Simulation summary

| compound | space group | case | method | result |
|---|---|---|---|---|
| GeSi5C5Sn | P3m1, no. 156 | under an applied pressure of 5 GPa | BLYP | DOS within ~0.4 eV of EF 0.116 states/eV per atom |
| AgPdSc | Cmcm, no. 63 | in the ScPdZn lattice | OFR2 | DOS within ~0.2 eV of EF 0.564 states/eV per atom |
| TiSc4O4 | I4/m, no. 87 | - | MACE-MPA-0 (machine-learned potential) | elastic constant C44 96.69 GPa; ν_VRH 0.273; polycrystalline P-wave velocity 7.772 km s⁻¹; speed of sound (shear waves, polycrystal) 4.342 km s⁻¹; ΘD (elastic) 622.3 K |
| Sr2CaSb2 | Cmc21 | - | mBEEF | ΔEf -1.1 eV/atom |